Computed values

Pt(acac)2 + NH2 → Pt(CH3C(O)CHC(CH2)O)(acac) + NH3 in the gas phase, acac: acetylacetonate; transition-state theory with Eckart tunneling on PBE0-D3(BJ)//ωB97X-D3(BJ) (remark: not checked against measurements); base-10 logarithm of the limiting high-pressure rate constant k_∞ in cm³ molecule⁻¹ s⁻¹ at 100 °C: -13.9; base-10 logarithm of the limiting high-pressure rate constant k_∞ in cm³ molecule⁻¹ s⁻¹ at 200 °C: -13.7; base-10 logarithm of the limiting high-pressure rate constant k_∞ in cm³ molecule⁻¹ s⁻¹ at 300 °C: -13.5; base-10 logarithm of the limiting high-pressure rate constant k_∞ in cm³ molecule⁻¹ s⁻¹ at 400 °C: -13.4
the gas-phase addition MoO2(acac)2 + CH3OH → MoO(CH3O)(acac)2(OH), acac: acetylacetonate; transition-state theory with Eckart tunneling on PW6B95-D3(BJ)//ωB97X-D3(BJ) (remark: not checked against measurements; part of the path wasn't followed, so the barrier may be higher; may be far slower at low pressure); base-10 logarithm of the limiting high-pressure rate constant k_∞ in cm³ molecule⁻¹ s⁻¹ at 100 °C: -28.6; base-10 logarithm of the limiting high-pressure rate constant k_∞ in cm³ molecule⁻¹ s⁻¹ at 200 °C: -25.8; base-10 logarithm of the limiting high-pressure rate constant k_∞ in cm³ molecule⁻¹ s⁻¹ at 300 °C: -24.0; base-10 logarithm of the limiting high-pressure rate constant k_∞ in cm³ molecule⁻¹ s⁻¹ at 400 °C: -22.7
bimolecular gas-phase O-transfer step from CuI + N2O to CuOI + N2; transition-state theory with Eckart tunneling on PW6B95-D3(BJ)//ωB97X-D3(BJ) (remark: the same calculation in ωB97M-V missed its lab check on rates; spin-contaminated; a lower saddle may exist; needs a change of spin, so may be far slower; a far lower saddle may exist); log₁₀ k_∞ at 100 °C (singlet PES, k_∞ in cm³ molec⁻¹ s⁻¹): -28.9; log₁₀ k_∞ at 200 °C (singlet PES, k_∞ in cm³ molec⁻¹ s⁻¹): -25.3; log₁₀ k_∞ at 300 °C (singlet PES, k_∞ in cm³ molec⁻¹ s⁻¹): -23.0; log₁₀ k_∞ at 400 °C (singlet PES, k_∞ in cm³ molec⁻¹ s⁻¹): -21.3
gas-phase silylation reaction MoOF4 + SiHCl3 → MoO(SiCl3)F3 + HF; transition-state theory with Eckart tunneling on r²SCAN-D4//ωB97X-D3(BJ) (ωB97X-V for some structures) (remark: not checked against measurements); base-10 logarithm of the limiting high-pressure rate constant k_∞ in cm³ molecule⁻¹ s⁻¹ at 100 °C: -40.1; base-10 logarithm of the limiting high-pressure rate constant k_∞ in cm³ molecule⁻¹ s⁻¹ at 200 °C: -34.8; base-10 logarithm of the limiting high-pressure rate constant k_∞ in cm³ molecule⁻¹ s⁻¹ at 300 °C: -31.3; base-10 logarithm of the limiting high-pressure rate constant k_∞ in cm³ molecule⁻¹ s⁻¹ at 400 °C: -28.7
the gas-phase ligand exchange SiH2I2 + Si(CH3)3(N(CH3)2) → SiH2IN(CH3)2 + SiI(CH3)3; transition-state theory with Eckart tunneling on r²SCAN-D4//ωB97X-D3(BJ) (remark: not checked against measurements); base-10 logarithm of the limiting high-pressure rate constant k_∞ in cm³ molecule⁻¹ s⁻¹ at 100 °C: -31.0; base-10 logarithm of the limiting high-pressure rate constant k_∞ in cm³ molecule⁻¹ s⁻¹ at 200 °C: -28.1; base-10 logarithm of the limiting high-pressure rate constant k_∞ in cm³ molecule⁻¹ s⁻¹ at 300 °C: -26.1; base-10 logarithm of the limiting high-pressure rate constant k_∞ in cm³ molecule⁻¹ s⁻¹ at 400 °C: -24.7
the gas-phase abstraction Zn(CH3)2 + NH2 → Zn(CH2)(CH3) + NH3; transition-state theory with Eckart tunneling on PBE0-D3(BJ)//ωB97X-D3(BJ); base-10 logarithm of the limiting high-pressure rate constant k_∞ in cm³ molecule⁻¹ s⁻¹ at 100 °C: -14.4; base-10 logarithm of the limiting high-pressure rate constant k_∞ in cm³ molecule⁻¹ s⁻¹ at 200 °C: -14.1; base-10 logarithm of the limiting high-pressure rate constant k_∞ in cm³ molecule⁻¹ s⁻¹ at 300 °C: -13.8; base-10 logarithm of the limiting high-pressure rate constant k_∞ in cm³ molecule⁻¹ s⁻¹ at 400 °C: -13.6
metathesis reaction TaH3(CH3O)2 + AlH3 → TaH4(CH3O) + AlH2(CH3O) in the gas phase; transition-state theory with Eckart tunneling on ωB97M-V//ωB97X-D3(BJ) (remark: not checked against measurements; in ωB97M-V at 300 °C it's limited by the products' separation, so only an upper bound; overstated, as the saddle lies below the reactants; the pair may be trapped as a complex); base-10 logarithm of the limiting high-pressure rate constant k_∞ in cm³ molecule⁻¹ s⁻¹ at 100 °C: -18.2; base-10 logarithm of the limiting high-pressure rate constant k_∞ in cm³ molecule⁻¹ s⁻¹ at 200 °C: -15.9; base-10 logarithm of the limiting high-pressure rate constant k_∞ in cm³ molecule⁻¹ s⁻¹ at 300 °C: -14.4; base-10 logarithm of the limiting high-pressure rate constant k_∞ in cm³ molecule⁻¹ s⁻¹ at 400 °C: -13.3
gas-phase GeH4 activation by PtCl2(CO)2 through oxidative addition to yield PtH(GeH3)Cl2(CO)2; transition-state theory with Eckart tunneling on PW6B95-D3(BJ)//ωB97X-D3(BJ) (remark: the same calculation in ωB97M-V missed its lab check on rates; may be far slower at low pressure); base-10 logarithm of the limiting high-pressure rate constant k_∞ in cm³ molecule⁻¹ s⁻¹ at 100 °C: -25.3; base-10 logarithm of the limiting high-pressure rate constant k_∞ in cm³ molecule⁻¹ s⁻¹ at 200 °C: -22.6; base-10 logarithm of the limiting high-pressure rate constant k_∞ in cm³ molecule⁻¹ s⁻¹ at 300 °C: -20.9; base-10 logarithm of the limiting high-pressure rate constant k_∞ in cm³ molecule⁻¹ s⁻¹ at 400 °C: -19.7
the gas-phase oxidative addition Rh(C2H4)2(acac) + HF → RhH(C2H4)2(acac)F, acac: acetylacetonate; transition-state theory with Eckart tunneling on ωB97M-V//ωB97X-D3(BJ) (remark: this method missed its lab check on rates; may be far slower at low pressure); base-10 logarithm of the limiting high-pressure rate constant k_∞ in cm³ molecule⁻¹ s⁻¹ at 100 °C: -34.6; base-10 logarithm of the limiting high-pressure rate constant k_∞ in cm³ molecule⁻¹ s⁻¹ at 200 °C: -30.0; base-10 logarithm of the limiting high-pressure rate constant k_∞ in cm³ molecule⁻¹ s⁻¹ at 300 °C: -27.0; base-10 logarithm of the limiting high-pressure rate constant k_∞ in cm³ molecule⁻¹ s⁻¹ at 400 °C: -24.8
protonolysis reaction Nb(CH3)3Cl2(g) + HCOOH(g) → Nb(HCOO)(CH3)3Cl(g) + HCl(g); transition-state theory with Eckart tunneling on ωB97M-V//ωB97X-D3(BJ) (remark: this method missed its lab check on rates); base-10 logarithm of the limiting high-pressure rate constant k_∞ in cm³ molecule⁻¹ s⁻¹ at 100 °C: -16.2; base-10 logarithm of the limiting high-pressure rate constant k_∞ in cm³ molecule⁻¹ s⁻¹ at 200 °C: -15.9; base-10 logarithm of the limiting high-pressure rate constant k_∞ in cm³ molecule⁻¹ s⁻¹ at 300 °C: -15.6; base-10 logarithm of the limiting high-pressure rate constant k_∞ in cm³ molecule⁻¹ s⁻¹ at 400 °C: -15.5
metathesis reaction ScBr3 + SiH2I2 → ScBr2I + SiH2BrI in the gas phase; transition-state theory with Eckart tunneling on r²SCAN-D4//ωB97X-D3(BJ) (remark: not checked against measurements); base-10 logarithm of the limiting high-pressure rate constant k_∞ in cm³ molecule⁻¹ s⁻¹ at 100 °C: -17.2; base-10 logarithm of the limiting high-pressure rate constant k_∞ in cm³ molecule⁻¹ s⁻¹ at 200 °C: -16.8; base-10 logarithm of the limiting high-pressure rate constant k_∞ in cm³ molecule⁻¹ s⁻¹ at 300 °C: -16.5; base-10 logarithm of the limiting high-pressure rate constant k_∞ in cm³ molecule⁻¹ s⁻¹ at 400 °C: -16.3
the gas-phase ligand exchange Cu(iPr-amd) + SiH2Cl2 → CuH + SiHCl2N(C(CH3)(NCH(CH3)2))(CH(CH3)2), iPr-amd: N,N'-diisopropylacetamidinate; transition-state theory with Eckart tunneling on PBE0-D3(BJ)//ωB97X-D3(BJ) (remark: not checked against measurements; overstated, as the saddle lies below the reactants); base-10 logarithm of the limiting high-pressure rate constant k_∞ in cm³ molecule⁻¹ s⁻¹ at 100 °C: -14.2; base-10 logarithm of the limiting high-pressure rate constant k_∞ in cm³ molecule⁻¹ s⁻¹ at 200 °C: -14.6; base-10 logarithm of the limiting high-pressure rate constant k_∞ in cm³ molecule⁻¹ s⁻¹ at 300 °C: -14.8; base-10 logarithm of the limiting high-pressure rate constant k_∞ in cm³ molecule⁻¹ s⁻¹ at 400 °C: -15.0
gas-phase ligand exchange Rh(C2H4)2(acac) + GeH4 → RhH(C2H4)2 + GeH3OC(CH3)(CHC(CH3)(O)), acac: acetylacetonate; transition-state theory with Eckart tunneling on PW6B95-D3(BJ)//ωB97X-D3(BJ) (remark: not checked against measurements; a far lower saddle may exist); base-10 logarithm of the limiting high-pressure rate constant k_∞ in cm³ molecule⁻¹ s⁻¹ at 100 °C: -32.4; base-10 logarithm of the limiting high-pressure rate constant k_∞ in cm³ molecule⁻¹ s⁻¹ at 200 °C: -28.3; base-10 logarithm of the limiting high-pressure rate constant k_∞ in cm³ molecule⁻¹ s⁻¹ at 300 °C: -25.7; base-10 logarithm of the limiting high-pressure rate constant k_∞ in cm³ molecule⁻¹ s⁻¹ at 400 °C: -23.8
gas-phase oxidative addition of HF to Rh(Me-amd)(CO)2 to give RhH(Me-amd)F(CO)2, Me-amd: N,N'-dimethylacetamidinate; transition-state theory with Eckart tunneling on PBE0-D3(BJ)//ωB97X-D3(BJ) (remark: the same calculation in ωB97M-V missed its lab check on rates; may be far slower at low pressure); base-10 logarithm of the limiting high-pressure rate constant k_∞ in cm³ molecule⁻¹ s⁻¹ at 100 °C: -36.1; base-10 logarithm of the limiting high-pressure rate constant k_∞ in cm³ molecule⁻¹ s⁻¹ at 200 °C: -31.3; base-10 logarithm of the limiting high-pressure rate constant k_∞ in cm³ molecule⁻¹ s⁻¹ at 300 °C: -28.0; base-10 logarithm of the limiting high-pressure rate constant k_∞ in cm³ molecule⁻¹ s⁻¹ at 400 °C: -25.8
metathesis reaction RuOF4 + AlI3 → RuOF3I + AlFI2 in the gas phase; transition-state theory with Eckart tunneling on PBE0-D3(BJ)//ωB97X-D3(BJ) (remark: not checked against measurements; in ωB97M-V at 300 °C it's limited by collisions, so only an upper bound; overstated, as the saddle lies below the reactants); base-10 logarithm of the limiting high-pressure rate constant k_∞ in cm³ molecule⁻¹ s⁻¹ at 100 °C: -9.7; base-10 logarithm of the limiting high-pressure rate constant k_∞ in cm³ molecule⁻¹ s⁻¹ at 200 °C: -9.7; base-10 logarithm of the limiting high-pressure rate constant k_∞ in cm³ molecule⁻¹ s⁻¹ at 300 °C: -9.6; base-10 logarithm of the limiting high-pressure rate constant k_∞ in cm³ molecule⁻¹ s⁻¹ at 400 °C: -9.6
the gas-phase silylation Ni(Me-amd)2 + Si2H6 → Ni(Me-amd)(SiH3) + SiH3N(C(CH3)(NCH3))(CH3), Me-amd: N,N'-dimethylacetamidinate; transition-state theory with Eckart tunneling on PW6B95-D3(BJ)//ωB97X-D3(BJ) (remark: not checked against measurements; needs a change of spin, so may be far slower; another path, which needs no crossing of spins, may set the rate; a far lower saddle may exist; another path may be far faster); log10 of the high-pressure-limit rate constant (cm³ molecule⁻¹ s⁻¹) for the triplet pathway at 100 °C: -21.7; log10 of the high-pressure-limit rate constant (cm³ molecule⁻¹ s⁻¹) for the triplet pathway at 200 °C: -20.2; log10 of the high-pressure-limit rate constant (cm³ molecule⁻¹ s⁻¹) for the triplet pathway at 300 °C: -19.2; log10 of the high-pressure-limit rate constant (cm³ molecule⁻¹ s⁻¹) for the triplet pathway at 400 °C: -18.4
metathesis reaction MoHCl3 + SiH4 → MoH2Cl2 + SiH3Cl in the gas phase; transition-state theory with Eckart tunneling on r²SCAN-D4//ωB97X-D3(BJ) (remark: not checked against measurements); base-10 logarithm of the limiting high-pressure rate constant k_∞ in cm³ molecule⁻¹ s⁻¹ at 100 °C: -25.4; base-10 logarithm of the limiting high-pressure rate constant k_∞ in cm³ molecule⁻¹ s⁻¹ at 200 °C: -22.8; base-10 logarithm of the limiting high-pressure rate constant k_∞ in cm³ molecule⁻¹ s⁻¹ at 300 °C: -21.0; base-10 logarithm of the limiting high-pressure rate constant k_∞ in cm³ molecule⁻¹ s⁻¹ at 400 °C: -19.8
metathesis reaction SiBr4 + AlI3 → SiBr3I + AlBrI2 in the gas phase; transition-state theory with Eckart tunneling on r²SCAN-D4//ωB97X-D3(BJ) (remark: not checked against measurements); base-10 logarithm of the limiting high-pressure rate constant k_∞ in cm³ molecule⁻¹ s⁻¹ at 100 °C: -25.8; base-10 logarithm of the limiting high-pressure rate constant k_∞ in cm³ molecule⁻¹ s⁻¹ at 200 °C: -23.7; base-10 logarithm of the limiting high-pressure rate constant k_∞ in cm³ molecule⁻¹ s⁻¹ at 300 °C: -22.2; base-10 logarithm of the limiting high-pressure rate constant k_∞ in cm³ molecule⁻¹ s⁻¹ at 400 °C: -21.2
gas-phase reaction Hf(CH3)2Cp2 + cyclo[OSiH2OSiH2OSiH2OSiH2] → Hf(OSiH2OSiH2OSiH2OSiH2(cyclo[CHCHCHCHCH]))(CH3)2Cp, second reactant: a molecular model of a siloxane ring of four Si; surface modeled: silica; transition-state theory with Eckart tunneling on r²SCAN-D4//ωB97X-D3(BJ) (remark: not checked against measurements; another of the model's groups binds in the highest saddle, which may lie too low); base-10 logarithm of the limiting high-pressure rate constant k_∞ in cm³ molecule⁻¹ s⁻¹ at 100 °C: -38.5; base-10 logarithm of the limiting high-pressure rate constant k_∞ in cm³ molecule⁻¹ s⁻¹ at 200 °C: -33.9; base-10 logarithm of the limiting high-pressure rate constant k_∞ in cm³ molecule⁻¹ s⁻¹ at 300 °C: -30.9; base-10 logarithm of the limiting high-pressure rate constant k_∞ in cm³ molecule⁻¹ s⁻¹ at 400 °C: -28.8
gas-phase ligand exchange Ru(dmpd)2 + AlCl3 → Ru(dmpd)Cl + Al(dmpd)Cl2, dmpd: 2,4-dimethylpentadienyl; transition-state theory with Eckart tunneling on PW6B95-D3(BJ)//ωB97X-D3(BJ) (remark: not checked against measurements; in ωB97M-V at 300 °C it's limited by the products' separation, so only an upper bound; overstated, as the saddle lies below the reactants); base-10 logarithm of the limiting high-pressure rate constant k_∞ in cm³ molecule⁻¹ s⁻¹ at 100 °C: -24.5; base-10 logarithm of the limiting high-pressure rate constant k_∞ in cm³ molecule⁻¹ s⁻¹ at 200 °C: -20.8; base-10 logarithm of the limiting high-pressure rate constant k_∞ in cm³ molecule⁻¹ s⁻¹ at 300 °C: -18.5; base-10 logarithm of the limiting high-pressure rate constant k_∞ in cm³ molecule⁻¹ s⁻¹ at 400 °C: -16.8
the gas-phase protolysis MoH2(EtCp)2 + HI → MoH2(EtCp)I + EtCpH, EtCpH: 1-ethylcyclopentadiene; transition-state theory with Eckart tunneling on PBE0-D3(BJ)//ωB97X-D3(BJ) (remark: the same calculation in ωB97M-V missed its lab check on rates); base-10 logarithm of the limiting high-pressure rate constant k_∞ in cm³ molecule⁻¹ s⁻¹ at 100 °C: -36.6; base-10 logarithm of the limiting high-pressure rate constant k_∞ in cm³ molecule⁻¹ s⁻¹ at 200 °C: -31.8; base-10 logarithm of the limiting high-pressure rate constant k_∞ in cm³ molecule⁻¹ s⁻¹ at 300 °C: -28.6; base-10 logarithm of the limiting high-pressure rate constant k_∞ in cm³ molecule⁻¹ s⁻¹ at 400 °C: -26.3
gas-phase insertion WH2Cp2 + SiHCl → WH(SiH2Cl)Cp2; transition-state theory with Eckart tunneling on PW6B95-D3(BJ)//ωB97X-D3(BJ) (remark: the same calculation in ωB97M-V missed its lab check on rates; overstated, as the saddle lies below the reactants; may be far slower at low pressure); base-10 logarithm of the limiting high-pressure rate constant k_∞ in cm³ molecule⁻¹ s⁻¹ at 100 °C: -9.7; base-10 logarithm of the limiting high-pressure rate constant k_∞ in cm³ molecule⁻¹ s⁻¹ at 200 °C: -10.4; base-10 logarithm of the limiting high-pressure rate constant k_∞ in cm³ molecule⁻¹ s⁻¹ at 300 °C: -11.0; base-10 logarithm of the limiting high-pressure rate constant k_∞ in cm³ molecule⁻¹ s⁻¹ at 400 °C: -11.5
gas-phase abstraction pathway from Al(CH3)2Cl + NH2 to Al(CH2)(CH3)Cl + NH3; transition-state theory with Eckart tunneling on r²SCAN-D4//ωB97X-D3(BJ) (remark: overstated, as the saddle lies below the reactants); base-10 logarithm of the limiting high-pressure rate constant k_∞ in cm³ molecule⁻¹ s⁻¹ at 100 °C: -9.2; base-10 logarithm of the limiting high-pressure rate constant k_∞ in cm³ molecule⁻¹ s⁻¹ at 200 °C: -9.2; base-10 logarithm of the limiting high-pressure rate constant k_∞ in cm³ molecule⁻¹ s⁻¹ at 300 °C: -9.3; base-10 logarithm of the limiting high-pressure rate constant k_∞ in cm³ molecule⁻¹ s⁻¹ at 400 °C: -9.5
gas-phase oxidative addition Rh(EtCp) + H2O → RhH(EtCp)(OH); transition-state theory with Eckart tunneling on r²SCAN-D4//ωB97X-D3(BJ) (remark: the same calculation in ωB97M-V missed its lab check on rates; needs a change of spin, so may be far slower; another path, which needs no crossing of spins, may set the rate; may be far slower at low pressure); log₁₀ k_∞ at 100 °C (singlet PES, k_∞ in cm³ molec⁻¹ s⁻¹): -12.3; log₁₀ k_∞ at 200 °C (singlet PES, k_∞ in cm³ molec⁻¹ s⁻¹): -12.7; log₁₀ k_∞ at 300 °C (singlet PES, k_∞ in cm³ molec⁻¹ s⁻¹): -12.9; log₁₀ k_∞ at 400 °C (singlet PES, k_∞ in cm³ molec⁻¹ s⁻¹): -13.0
the gas-phase protolysis Ga(CH3)2(NH2) + NH3 → Ga(CH3)(NH2)2 + CH4; transition-state theory with Eckart tunneling on PW6B95-D3(BJ)//ωB97X-D3(BJ) (remark: the same calculation in ωB97M-V missed its lab check on rates); base-10 logarithm of the limiting high-pressure rate constant k_∞ in cm³ molecule⁻¹ s⁻¹ at 100 °C: -26.0; base-10 logarithm of the limiting high-pressure rate constant k_∞ in cm³ molecule⁻¹ s⁻¹ at 200 °C: -23.4; base-10 logarithm of the limiting high-pressure rate constant k_∞ in cm³ molecule⁻¹ s⁻¹ at 300 °C: -21.6; base-10 logarithm of the limiting high-pressure rate constant k_∞ in cm³ molecule⁻¹ s⁻¹ at 400 °C: -20.3
the gas-phase protolysis TaClF4 + HCl → TaCl2F3 + HF; transition-state theory with Eckart tunneling on ωB97M-V//ωB97X-D3(BJ) (remark: this method missed its lab check on rates); base-10 logarithm of the limiting high-pressure rate constant k_∞ in cm³ molecule⁻¹ s⁻¹ at 100 °C: -16.7; base-10 logarithm of the limiting high-pressure rate constant k_∞ in cm³ molecule⁻¹ s⁻¹ at 200 °C: -16.0; base-10 logarithm of the limiting high-pressure rate constant k_∞ in cm³ molecule⁻¹ s⁻¹ at 300 °C: -15.6; base-10 logarithm of the limiting high-pressure rate constant k_∞ in cm³ molecule⁻¹ s⁻¹ at 400 °C: -15.2
the gas-phase protolysis Zr(N(CH3)2)4 + CH3OH → Zr(N(CH3)2)3(CH3O) + HN(CH3)2; transition-state theory with Eckart tunneling on PW6B95-D3(BJ)//ωB97X-D3(BJ) (remark: the same calculation in ωB97M-V missed its lab check on rates; overstated, as the saddle lies below the reactants); base-10 logarithm of the limiting high-pressure rate constant k_∞ in cm³ molecule⁻¹ s⁻¹ at 100 °C: -10.8; base-10 logarithm of the limiting high-pressure rate constant k_∞ in cm³ molecule⁻¹ s⁻¹ at 200 °C: -11.6; base-10 logarithm of the limiting high-pressure rate constant k_∞ in cm³ molecule⁻¹ s⁻¹ at 300 °C: -12.1; base-10 logarithm of the limiting high-pressure rate constant k_∞ in cm³ molecule⁻¹ s⁻¹ at 400 °C: -12.4
protonolysis reaction Al(C2H5)3(g) + CH3SH(g) → Al(C2H5)2(CH3S)(g) + C2H6(g); transition-state theory with Eckart tunneling on PBE0-D3(BJ)//ωB97X-D3(BJ) (remark: the same calculation in ωB97M-V missed its lab check on rates); base-10 logarithm of the limiting high-pressure rate constant k_∞ in cm³ molecule⁻¹ s⁻¹ at 100 °C: -13.7; base-10 logarithm of the limiting high-pressure rate constant k_∞ in cm³ molecule⁻¹ s⁻¹ at 200 °C: -13.9; base-10 logarithm of the limiting high-pressure rate constant k_∞ in cm³ molecule⁻¹ s⁻¹ at 300 °C: -14.0; base-10 logarithm of the limiting high-pressure rate constant k_∞ in cm³ molecule⁻¹ s⁻¹ at 400 °C: -14.1
gas-phase HF activation by RhCl(PF3) through oxidative addition to yield RhHClF(PF3); transition-state theory with Eckart tunneling on PW6B95-D3(BJ)//ωB97X-D3(BJ) (remark: the same calculation in ωB97M-V missed its lab check on rates; needs a change of spin, so may be far slower; another path, which needs no crossing of spins, may set the rate; may be far slower at low pressure); log₁₀ k_∞ at 100 °C (singlet PES, k_∞ in cm³ molec⁻¹ s⁻¹): -17.5; log₁₀ k_∞ at 200 °C (singlet PES, k_∞ in cm³ molec⁻¹ s⁻¹): -16.6; log₁₀ k_∞ at 300 °C (singlet PES, k_∞ in cm³ molec⁻¹ s⁻¹): -16.0; log₁₀ k_∞ at 400 °C (singlet PES, k_∞ in cm³ molec⁻¹ s⁻¹): -15.5
gas-phase reaction Al(CH3CH(CH3)O)(CH3)2 + SiCl(OSiH3)3 → Al(CH3CH(CH3)O)(CH3)Cl + Si(CH3)(OSiH3)3, second reactant: a molecular model of a chloride; surface modeled: silica; transition-state theory with Eckart tunneling on PBE0-D3(BJ)//ωB97X-D3(BJ) (remark: not checked against measurements; the pair has a much lower bound form, so the molecule may stay on the site instead; another of the model's groups binds in the highest saddle, which may lie too low); base-10 logarithm of the limiting high-pressure rate constant k_∞ in cm³ molecule⁻¹ s⁻¹ at 100 °C: -25.7; base-10 logarithm of the limiting high-pressure rate constant k_∞ in cm³ molecule⁻¹ s⁻¹ at 200 °C: -24.2; base-10 logarithm of the limiting high-pressure rate constant k_∞ in cm³ molecule⁻¹ s⁻¹ at 300 °C: -23.1; base-10 logarithm of the limiting high-pressure rate constant k_∞ in cm³ molecule⁻¹ s⁻¹ at 400 °C: -22.3
protonolysis reaction Rh(NH2)2F4(g) + NH3(g) → Rh(NH2)3F3(g) + HF(g); transition-state theory with Eckart tunneling on PBE0-D3(BJ)//ωB97X-D3(BJ) (remark: the same calculation in ωB97M-V missed its lab check on rates; needs a change of spin, so may be far slower); quartet-channel log₁₀[k_HPL/(cm³ molecule⁻¹ s⁻¹)] at 100 °C: -16.7; quartet-channel log₁₀[k_HPL/(cm³ molecule⁻¹ s⁻¹)] at 200 °C: -15.8; quartet-channel log₁₀[k_HPL/(cm³ molecule⁻¹ s⁻¹)] at 300 °C: -15.1; quartet-channel log₁₀[k_HPL/(cm³ molecule⁻¹ s⁻¹)] at 400 °C: -14.7
gas-phase ligand exchange via proton transfer RuCl4 + HN(CH3)2 → Ru(N(CH3)2)Cl3 + HCl; transition-state theory with Eckart tunneling on PW6B95-D3(BJ)//ωB97X-D3(BJ) (remark: the same calculation in ωB97M-V missed its lab check on rates; a ground state's spin is unsure); base-10 logarithm of the limiting high-pressure rate constant k_∞ in cm³ molecule⁻¹ s⁻¹ at 100 °C: -17.0; base-10 logarithm of the limiting high-pressure rate constant k_∞ in cm³ molecule⁻¹ s⁻¹ at 200 °C: -16.4; base-10 logarithm of the limiting high-pressure rate constant k_∞ in cm³ molecule⁻¹ s⁻¹ at 300 °C: -15.9; base-10 logarithm of the limiting high-pressure rate constant k_∞ in cm³ molecule⁻¹ s⁻¹ at 400 °C: -15.5